DFT results

Within LDA, Sr<sub>2</sub>Ni<sub>4</sub>AlGe<sub>3</sub> (strontium nickel aluminum germanide) [P-4m2] is found to have an average DOS within approximately ±0.4 eV of the Fermi level of 0.685 states/eV per atom.
Within PBEsol+D3, BiSbTe3 [R3m] is found to have a computed bandgap of 0.2 eV.